Calculated properties

r2SCAN on HSE06 geometries run on baddeleyite-type hafnium dioxide, La replacing Hf next to Sn replacing Hf, charge 0, spin 1/2, about C1 symmetry, nucleus: Hf with 7 O at 2.00 to 2.34 Å, 2.17 Å from the atom with the most spin (remark: the isotropic part lacks core polarization) finished: isotropic ¹⁷⁷Hf hyperfine coupling a = -20.2 MHz, axial ¹⁷⁷Hf hyperfine coupling b (A∥ = a + 2b) = -0.80 MHz